crystal	space group	case	lab value	theory	remark	result
Ge1 Mg1 Pd1 Pt1	F-43m	(110) slab, d_slab = 6.6 Å	-	DFT (PBEsol)	doubtful	density of states within about 0.2 eV of the Fermi level 0.533 states/eV per atom
Co5 Ga2 Mn1	I4/mmm	(100) slab, d_slab = 10.0 Å	-	hybrid DFT (HSE06)	-	net moment 1.53 μB per atom
As2 Co1 Cr1	Pmn21	-	-	rMS-RPBEl	-	density of states within about 0.4 eV of the Fermi level 0.409 states/eV per atom; spin polarisation near the Fermi level 37.54 %; largest spin moment on one atom 2.685 μB
S1 Se1 Sn1	R3m	neutral S-site vacancy (site 2 of 2), supercell size: 24 atoms	-	DFT (r2SCAN)	-	mean outward shift of the defect site's first shell of neighbours 0.056 Å; largest shift of a host atom 0.532 Å
Ba2 Ga1 Se1	Cmcm	(001) slab, d_slab = 4.5 Å	-	vdW-DF-cx	-	ionization potential 1.41 eV
La6Rh2CoPt	R3	-	-	DFT (r2SCAN)	-	lattice constant a 7.158 Å; lattice constant c 19.77 Å
C3 Nb4 Ta1 Ti1	Cm	neutral C-site vacancy (next to 4 Nb and 2 Ti), 36-atom supercell, referenced to the pure elements	-	DFT (PBEsol)	-	defect formation energy 2.77 eV
InCrO2	R-3m	Ni substituting for Cr, 1 in 7	-	N12-SX	-	calculated gap between filled and empty levels 0.000 eV; net spin moment of the cell 19 μB; largest spin moment on one atom 2.749 μB
ZrFeH	Pmma	-	-	DFT (PBEsol)	-	longitudinal speed of sound in a polycrystal 5.730 km/s; transverse speed of sound in a polycrystal 2.878 km/s; elastic Debye temperature 430.2 K
Co16 Fe3 Ru1 Zr4	P-43m	-	-	SOGGA11	doubtful: it includes the strain energy of another functional's geometry	energy of mixing from ZrFeCo4 and ZrRuCo4 in the F-43m structure 0.493 meV/atom
B8 Cr1 Nb1	C2/m	-	-	rSCAN	-	density of states within about 0.4 eV of the Fermi level 0.224 states/eV per atom
cubic BaSnO3	Pm-3m	Sc substituting for Sn, 1 in 8	undoped BaSnO3 (perovskite, Pm-3m): band gap = 3.1 eV	DFT-LDA	-	calculated widest gap near the Fermi level 1.737 eV; calculated gap between filled and empty levels 0.000 eV